BiInHf₂O₈ (P2, no. 3)
functional: r²SCAN
electronic permittivity by r2SCAN: 4.96

Mg₃S₄ (P3̄m1, no. 164)
functional: r²SCAN
electronic permittivity by r2SCAN: 5.08

Cu₂Mg₁₁S₁₂ (P3̄m1, no. 164)
functional: r²SCAN
electronic permittivity by r2SCAN: 5.36

Li₃Ga₃Te₂S₄ (I4̄2d, no. 122)
functional: r²SCAN
electronic permittivity by r2SCAN: 5.44

Zn8TeSe7 (F-43m)
functional: r²SCAN
electronic permittivity by r2SCAN: 6.63

NaSi₂N₃ (P3₁, no. 144)
functional: r²SCAN
electronic permittivity by r2SCAN: 3.94

delafossite CuGaO₂ (R3̄m, no. 166)
functional: r²SCAN
electronic permittivity by r2SCAN: 5.47

TeO₃ (Pnma, no. 62)
functional: r²SCAN
electronic permittivity by r2SCAN: 4.45

MoTe₃O₁₂ (P1̄, no. 2)
functional: r²SCAN
electronic permittivity by r2SCAN: 5.43